| crystal | space group | case | functional | remark | result |
|---|---|---|---|---|---|
| beta′-MoO3 | P21/c | Hf substituting for Mo (site 2 of 2), 1 in 8 | DFT-r2SCAN | doubtful | substitution energy -0.37 eV |
| Sr-Zn-In-Ga compound SrZn2InGa | #44 | (010) slab, 8.7 Å film | DFT-HSE06 | - | theoretical band gap 0.00 eV |